First-principles data

rhombohedral TlTaN$_{2}$ (R$\bar{3}$m, #166) | HSE06+D3 | calculated least direct gap: 0.54 eV | density: 12.32 g/cm³ | energy above competing phases: 286 meV/atom
RbNbO(AsO4)Cl (P4/nmm) | HSE06 hybrid DFT | calculated least direct gap: 4.83 eV
monoclinic Lu$_{4}$In$_{2}$O$_{9}$ (C2/m, #12) | HSE06 hybrid DFT | volume: 13 Å³ per atom
ICl3 (P-1) | r²SCAN+D4 | magnetic moment: 0.0 μB per atom